According to vdW-DF-cx, WMoTe4 (space group Pm) has a mass density of 8.77 g/cm^3 and a formation energy with respect to competing phases of 16 meV per atom.

At the r²SCAN level, Ru₁₅IrSi₁₆ (space group Fm-3m, cubic) shows a shear modulus of elasticity of 136 GPa and an elastic modulus of 352 GPa.

At the derived from HSE06, and from the study of doping limits (r2SCAN, against HSE06's band edges) level, Al₄Si₁₃C₁₅PN₃ (space group P3, trigonal) shows a doping-limit window width of 1.03 eV.

According to r²SCAN, K₂₄Mo₁₁O₄₅ (space group Pm, monoclinic) has a magnetic moment of 0.0 μB per atom.